DFT results

When ordered FrRb2I2.5Br0.5 [C2/m] is calculated with HSE (remark: doubtful: it includes the strain energy of another functional's geometry), the enthalpy of mixing ΔH_mix from the P-3m1 end members FrRb2Br3 and FrRb2I3 is 4.439 meV per atom.